Simulation summary

Within r2SCAN with half a core hole, an O atom (of a hydroxyl; neighbours Zn at 2.13 Å (which has 5 O), In at 2.17 Å (6 O), In at 2.27 Å (6 O); H at 0.978 Å; 0.98 Å from the defect) at interstitial H (charge +1; as a hydroxyl; nearest metals Zn at 2.4 Å, In at 2.5 Å, Zn at 2.5 Å, In at 2.9 Å and Zn at 3.1 Å) in amorphous indium-zinc oxide (2:1 In:Zn) (remark: such values missed their lab check; a learned potential made the glass) is found to have a shift in the O K-edge absorption threshold with respect to the same atom without the defect of 2.11 eV and an O K-edge XANES centroid shift (same atom, with defect minus without) of 1.29 eV.

An O atom (of a hydroxyl; neighbours Ga at 1.90 Å (which has 4 O), Ga at 1.94 Å (4 O); H at 0.979 Å; 0.98 Å from the defect) at interstitial H (charge +1; as a hydroxyl; nearest metals Ga at 2.4 Å, Ga at 2.4 Å, Ga at 3.0 Å, Ga at 3.1 Å and In at 3.4 Å) in amorphous indium-gallium oxide (1:2 In:Ga) was studied in r2SCAN with a full core hole (remark: such values missed their lab check; a learned potential made the glass), where its shift in the O K-edge absorption threshold with respect to the same atom without the defect equals 2.78 eV and its O K-edge XANES centroid shift (same atom, with defect minus without) equals 0.86 eV.